First-principles data

formula & space group & method & remark & formation enthalpy [eV per atom] \\
\hline
CaZnO2 & Cm & DFT (PBE) & - & -2.10 \\
HfSiC2 & P3m1 & DFT-LDA & doubtful: it includes the strain energy of another functional's geometry & -0.07 \\
MnFeNi6 & P4/mmm & DFT (PBEsol) & doubtful: it includes the strain energy of another functional's geometry & -0.08 \\
Hf4ZrTa5Si6 & P3 & PET-OMAD-S (machine-learned potential) & - & -0.69 \\
ZrSiC2 & P63mc & SCAN & doubtful: it includes the strain energy of another functional's geometry & -0.11 \\
InAlPSb & P3m1 & PET-OMat-S (machine-learned potential) & - & -0.22 \\
LuZrTaV & Pmm2 & RPBE & doubtful: it includes the strain energy of another functional's geometry & 0.39 \\
ThAu2Ge2 & P4/nmm & optB86b-vdW & doubtful: it includes the strain energy of another functional's geometry & -0.48 \\